Simulation summary

HSE06 predicts that the point defect Y$_\text{La}$ in LaAg$_2$Al$_3$ (P6/mmm, #191) (1 in every 9 substituted) has an energy of substitution of 0.42 eV.
PBEsol predicts that the point defect Si$_\text{N}$ (next to 4 Al) in Ga$_2$Al$_3$N$_4$P (I$\bar{4}$m2, #119) (1 in every 20 substituted) has an electronic density of states near the Fermi level (within about 0.4 eV) of 0.074 states/eV per atom.
PBEsol predicts that Co6Fe3Al2In (Immm) has a V/N of 11.7 Å3/atom.
PET-OMAD-S (machine-learned potential) gives ordered Mg$_{1.5}$Zn$_{1.5}$La (R3m, #160) a G$_H$ of 16.38 GPa, a Young's modulus (Voigt–Reuss–Hill average) of 43.96 GPa, an elastic constant C$_{11}$ of 68.63 GPa, an elastic constant C$_{12}$ of 40.10 GPa, an elastic constant C$_{13}$ of 29.90 GPa and an elastic constant C$_{33}$ of 79.07 GPa.